First-principles data

| compound | theory | remark | result |
|---|---|---|---|
| ZrNi3/Ga2AsP(110) | DFT (r2SCAN) | - | interfacial energy 0.64 J m⁻² |
| PbFI on MoSSe | r2SCAN+rVV10 with HSE06 band edges | this method failed a lab check: barrier for holes | band offset VBM(MoSSe) − VBM(PbFI) 1.365 eV |
| Cu2As/c-BN(001) | r2SCAN with HSE06 band edges | this method failed its lab check | φ_Bn 3.26 eV; φ_Bp 2.52 eV |
| GeSe(001)/CaS(100) | r2SCAN+rVV10 with HSE06 band edges | - | band offset VBM(GeSe) − VBM(CaS) 0.81 eV; band offset CBM(GeSe) − CBM(CaS) -1.25 eV |